Calculated properties

crystal  method  remark  result
one Ru atom on free-standing monolayer 1H-WS2 with two neighbouring S vacancies in the upper face  r²SCAN+rVV10  not checked against measurements; assumes that the spin changes freely  E_a for penetration of the sheet from above, from the landing site 3.65 eV; energy barrier for penetration through the sheet from below, measured from the landing site 1.26 eV
Na adatom on a free-standing 1H-MoSe₂ monolayer with a V_Se2 column vacancy (top and bottom Se of the same column missing)  r²SCAN+rVV10  not checked against measurements  trans-sheet penetration energy barrier measured from the as-landed position 4.33 eV